DFT results

With r²SCAN, we obtain for an O atom (bonded to 2 In and 2 Ga; 2.97 Å from the defect) at interstitial H (charge +1; as a hydroxyl; nearest metals Ga at 2.4 Å, Ga at 2.5 Å, Ga at 3.2 Å, Ga at 3.2 Å and In at 3.5 Å) in amorphous indium gallium zinc oxide with an atomic ratio of In:Ga:Zn = 2:3:1 (remark: not checked against measurements; a learned potential made the glass; includes a lasting rearrangement of the glass; without the cell's charged background, about 0.2 eV higher per unit of positive charge; with the core hole its sign may differ) a ΔE_B(O 1s, initial state) with respect to the pristine-film O average of -0.03 eV and an initial-state contribution to the O 1s binding energy shift, referenced to the same atom with no defect present of 0.11 eV. Calculations on an O atom (bonded to 4 In; 3.31 Å from the defect) at an O vacancy holding two H (charge 0; as two H on metals; the missing O was bonded to 1 In and 2 Ga; nearest metals Ga at 2.0 Å, Ga at 2.2 Å, In at 2.7 Å, In at 3.4 Å and In at 3.6 Å) in amorphous indium gallium zinc oxide with an atomic ratio of In:Ga:Zn = 3:1:1 with r²SCAN (remark: not checked against measurements; a learned potential made the glass; with the core hole its sign may differ) yield a ΔE_B(O 1s, initial state) with respect to the pristine-film O average of 0.12 eV and an initial-state contribution to the O 1s binding energy shift, referenced to the same atom with no defect present of 0.12 eV. With r²SCAN, we obtain for an O atom (bonded to 2 Ga and 1 Zn; 3.06 Å from the defect) at an O vacancy with one H 2.2 Å away (charge -1; as H on metal; the missing O was bonded to 2 Ga and 1 Zn; the metals nearest to the vacant site are Ga at 1.6 Å, Ga at 1.7 Å, Zn at 2.4 Å, Ga at 3.0 Å and Ga at 3.1 Å) in amorphous oxide of Ga and Zn in the atomic ratio 5:1 (remark: not checked against measurements; a learned potential made the glass; metals trap two of the electrons; without the cell's charged background, about 0.2 eV higher per unit of positive charge; with the core hole its sign may differ) a ΔE_B(O 1s, initial state) with respect to the pristine-film O average of 0.31 eV and an initial-state contribution to the O 1s binding energy shift, referenced to the same atom with no defect present of 0.21 eV. Calculations on an O atom (bonded to 2 Ga and 1 Zn; 3.30 Å from the defect) at an O vacancy holding one H (charge +1; as H on metal; the missing O was bonded to 2 Ga and 1 Zn; nearest metals Ga at 1.7 Å, Ga at 2.2 Å, Zn at 2.7 Å, Ga at 2.9 Å and Ga at 3.5 Å) in amorphous In-Ga-Zn oxide (In:Ga:Zn = 1:4:1) with r²SCAN (remark: not checked against measurements; a learned potential made the glass; without the cell's charged background, about 0.2 eV higher per unit of positive charge; with the core hole its sign may differ) yield a ΔE_B(O 1s, initial state) with respect to the pristine-film O average of 0.63 eV and an initial-state contribution to the O 1s binding energy shift, referenced to the same atom with no defect present of 0.33 eV. With r²SCAN, we obtain for an O atom (bonded to 3 Ga; 2.67 Å from the defect) at an O vacancy holding one H (charge +1; as H on metal; the missing O was bonded to 3 Ga; nearest metals Ga at 1.8 Å, Ga at 2.0 Å, Ga at 2.1 Å, Ga at 3.1 Å and Ga at 3.6 Å) in amorphous oxide of In and Ga in the atomic ratio 1:5 (remark: not checked against measurements; a learned potential made the glass; without the cell's charged background, about 0.2 eV higher per unit of positive charge; with the core hole its sign may differ) a ΔE_B(O 1s, initial state) with respect to the pristine-film O average of -0.69 eV and an initial-state contribution to the O 1s binding energy shift, referenced to the same atom with no defect present of -0.14 eV. With r²SCAN, we obtain for an O atom (bonded to 3 In and 1 Ga; 2.93 Å from the defect) at an O vacancy with one H 2.9 Å away (charge -1; as H on metal; the missing O was bonded to 1 In, 1 Ga and 2 Zn; the metals nearest to the vacant site are Ga at 1.7 Å, In at 1.9 Å, Zn at 2.2 Å, Zn at 2.3 Å and In at 3.6 Å) in amorphous In-Ga-Zn oxide (In:Ga:Zn = 3:2:1) (remark: not checked against measurements; a learned potential made the glass; it may ionize in a larger cell; metals trap two of the electrons, and in HSE06 such forms are almost never as stable as charge +1; without the cell's charged background, about 0.2 eV higher per unit of positive charge; with the core hole its sign may differ) a ΔE_B(O 1s, initial state) with respect to the pristine-film O average of 0.56 eV and an initial-state contribution to the O 1s binding energy shift, referenced to the same atom with no defect present of 0.05 eV. Calculations on an O atom (bonded to 1 In and 2 Ga; 2.53 Å from the defect) at an O vacancy (charge +2; the missing O was bonded to 1 In and 2 Ga; nearest metals Ga at 2.0 Å, Ga at 2.3 Å, In at 2.5 Å, Ga at 2.9 Å and Ga at 3.1 Å) in amorphous oxide of In and Ga in the atomic ratio 1:2 with r²SCAN (remark: not checked against measurements; a learned potential made the glass; without the cell's charged background, about 0.2 eV higher per unit of positive charge; with the core hole its sign may differ) yield a ΔE_B(O 1s, initial state) with respect to the pristine-film O average of 0.51 eV and an initial-state contribution to the O 1s binding energy shift, referenced to the same atom with no defect present of 0.70 eV. With r²SCAN, we obtain for an O atom (neighbours Ga at 1.83 Å (which has 4 O), Zn at 1.90 Å (4 O), Zn at 2.09 Å (3 O); 2.58 Å from the defect) at an O vacancy with one H 2.1 Å away (charge -1; as H on metal; the missing O was bonded to 1 Ga and 2 Zn; the metals nearest to the vacant site are Ga at 1.4 Å, Zn at 1.7 Å, Zn at 1.7 Å, Zn at 2.9 Å and Ga at 3.2 Å) in amorphous oxide of Ga and Zn in the atomic ratio 1:5 (remark: not checked against measurements; a learned potential made the glass; metals trap two of the electrons, and in HSE06 such forms are almost never as stable as charge +1; without the cell's charged background, about 0.2 eV higher per unit of positive charge; with the core hole its sign may differ) a ΔE_B(O 1s, initial state) with respect to the pristine-film O average of -0.54 eV and an initial-state contribution to the O 1s binding energy shift, referenced to the same atom with no defect present of -0.54 eV.